trigonal K$_{2}$BiAsSnS$_{6}$ (space group P3), +3% biaxial strain in the (0001) plane, other dimensions held
functional: r2SCAN meta-GGA
computed smallest direct gap: 1.566 eV

PbSnO2 (space group P4mm), +2.4% biaxial strain in the (001) plane
functional: DFT-LDA
remark: without LO-TO splitting
top optical phonon: 416 cm⁻¹

trigonal TiScN$_{2}$ (space group P3m1)
functional: DFT (PBEsol)
density of states within about 0.4 eV of the Fermi level: 0.269 states/eV per atom

WSeTe, 2D sheet, +0.5% biaxial strain in its plane
functional: HSE06 hybrid DFT
computed smallest direct gap: 1.913 eV